DFT results

| Formula | Symmetry | System | Method | Remark | Result |
|---|---|---|---|---|---|
| Cr₂Ba₃S₆ | R3̄c | neutral Baᵢ defect, 44-atom cell | DFT-PBEsol | not the ground state; doubtful: the moment doesn't fit the electron count, so bands are partly filled on this k-mesh | net spin moment of the cell 24.5 μB; largest spin moment on one atom 3.185 μB |
| rutile SnO2 | P42/mnm | Ir substituting for Sn, 1 in 8 | PBEsol+SOC | doubtful: the moment doesn't fit the electron count, so bands are partly filled on this k-mesh | net spin moment of the cell 0.621 μB; largest spin moment on one atom 0.387 μB; largest orbital moment on one atom, in size 0.274 μB |
| Ge₂SnF₈ | - | neutral Vac_F defect (site 1 of 3) in a sheet, 33-atom cell | DFT-r2SCAN | - | net spin moment of the cell 1 μB; largest spin moment on one atom 0.201 μB |
| RbC3O3 | C2/m | neutral O vacancy (site 2 of 2), 28-atom cell | BLYP | - | net spin moment of the cell 2 μB; largest spin moment on one atom 0.329 μB |
| ReRb₂Cl₆ | Fm3̄m | neutral Heᵢ defect, 36-atom cell | DFT-PBEsol | not the ground state | net spin moment of the cell 12 μB; largest spin moment on one atom 1.915 μB |
| ZrBa₂Li₂S₅ | C2/m | Pt_Li defect, 1 in 6 | DFT-r2SCAN | - | net spin moment of the cell 1 μB; largest spin moment on one atom 0.400 μB |
| YSc2InN4 | Cmmm | neutral In vacancy, 32-atom cell | DFT-PBEsol | doubtful: the moment doesn't fit the electron count, so bands are partly filled on this k-mesh | net spin moment of the cell 1.593 μB; largest spin moment on one atom 0.323 μB |
| Ti₂LaNaO₆ | R3 | neutral Ti_La defect, 40-atom cell | DFT (LDA) | - | net spin moment of the cell 1 μB; largest spin moment on one atom 0.444 μB |
| HgCdMg₂Te₄ | P3m1 | Ga_Hg defect, 1 in 4 | DFT-PBEsol | doubtful: the moment doesn't fit the electron count, so bands are partly filled on this k-mesh | net spin moment of the cell 0.601 μB; largest spin moment on one atom 0.112 μB |
| Al₃GaIn₃N₇ | R3m | neutral Vac_Al defect (site 2 of 3), 42-atom cell | BEEF-vdW | doubtful: the moment doesn't fit the electron count, so bands are partly filled on this k-mesh | net spin moment of the cell 2.773 μB; largest spin moment on one atom 0.503 μB |
| LiH₂N | - | Ni_Li defect in a sheet, 8.33% Ni | DFT-r2SCAN | - | net spin moment of the cell 1 μB; largest spin moment on one atom 0.964 μB |
| TaAg₃Se₂Te₂ | Cmm2 | neutral Taᵢ defect, 32-atom cell | DFT-PBEsol | - | net spin moment of the cell 3 μB; largest spin moment on one atom 0.869 μB |
| MnSrTeO₆ | P312 | neutral Hᵢ defect, 27-atom cell | DFT-r2SCAN | - | net spin moment of the cell 8 μB; largest spin moment on one atom 2.474 μB |
| Al₃GaIn₂Sb₆ | P3m1 | neutral Vac_In defect (site 1 of 2), 36-atom cell | DFT-PBEsol | doubtful: the moment doesn't fit the electron count, so bands are partly filled on this k-mesh | net spin moment of the cell 0.664 μB; largest spin moment on one atom 0.061 μB |
| ZrAg₂RbCsTe₄ | P2 | neutral Ag_Zr defect, 36-atom cell | r2SCAN+rVV10 | doubtful: the moment doesn't fit the electron count, so bands are partly filled on this k-mesh | net spin moment of the cell 2.75 μB; largest spin moment on one atom 0.310 μB |
| Cu₂Mg₂Ba₃Sb₄ | P3̄m1 | La_Ba defect (12-fold site), 1 in 12 | optB86b-vdW+U | doubtful | net spin moment of the cell 0.330 μB; largest spin moment on one atom 0.044 μB |
| PdPt₆Fe | P4/mmm | neutral Vac_Pd defect, 32-atom cell | DFT-r2SCAN | doubtful | net spin moment of the cell 19.85 μB |
| Ni₉Hf₂Mg | C2/m | Cu_Ni defect (site 2 of 3), 1 in 27 | DFT-PBEsol | doubtful | net spin moment of the cell 0.000 μB |
| wurtzite-derived MgGeN₂ | - | Ir_Ge defect, 1 in 8 | mBEEF | - | net spin moment of the cell 1 μB; largest spin moment on one atom 0.442 μB |
| MgZn2WN4 | I-42m | Sb substituting for Mg, 1 in 5 | DFT (LDA) | - | net spin moment of the cell 1 μB; largest spin moment on one atom 0.336 μB |
| SnMn₂S₄ | Cmmm | P_S defect (5-fold site), 1 in 16 | BLYP | doubtful | net spin moment of the cell 0.019 μB; largest spin moment on one atom 4.279 μB |
| Cd₃Mg₂S₅ | R3m | neutral Vac_Mg defect (site 1 of 2), 30-atom cell | DFT-PBEsol | doubtful: the moment doesn't fit the electron count, so bands are partly filled on this k-mesh | net spin moment of the cell 1.75 μB; largest spin moment on one atom 0.291 μB |
| RhNiF₆ | P312 | neutral Fᵢ defect, 24-atom cell | r2SCAN+rVV10 | - | net spin moment of the cell 8 μB; largest spin moment on one atom 1.780 μB |
| KCsAs₂P | Fmmm | S_As defect, 1 in 12 | r2SCAN+rVV10 | - | net spin moment of the cell 1 μB; largest spin moment on one atom 0.115 μB |